Simulation summary

In₃Ga₃As₅Sb (space group Pmm2, no. 25), substitutional Zn impurity at the In site (next to 4 As), 1-in-6 replacement; DFT-LDA (remark: doubtful: it includes the strain energy of another functional's geometry); energy of substitution 0.63 eV
ScZr₃Pd₁₂ (space group P4/mmm, no. 123), neutral Zr vacancy (site 2 of 2), pure-element reservoirs, 32-atom supercell; DFT (r2SCAN); formation energy 4.77 eV
SnGe₂ (space group I4₁/amd, no. 141); PET-MAD-S 1.6 (machine-learned potential); formation energy per atom 0.04 eV per atom
Sr₂Ir₃PtGa₄ (space group P4̄m2, no. 115), substitutional Al impurity at the Ga site (site 1 of 3), 1-in-16 replacement; hybrid DFT (HSE06); energy of substitution -0.40 eV
Pt₃Si (space group C2/m, no. 12), substitutional Sb impurity at the Si site, 1-in-8 replacement; r2SCAN+SOC; density of states within about 0.4 eV of the Fermi energy 0.307 states/eV per atom
tI32-BaGe₃; DFT (r2SCAN); bulk modulus K 50 GPa
RuPdZnGa (space group F-43m), (110) surface, 8.5 Å film; DFT (r2SCAN); average nearest-neighbor distance 2.559 Å; film thickness measured between the outermost atomic centers 6.631 Å; smallest interatomic separation 2.514 Å
Ga3Al5P8 (space group Amm2), Si substituting for P (site 5 of 6), 1 in 16; hybrid DFT (HSE06) (remark: doubtful); net spin magnetic moment per cell 1 μB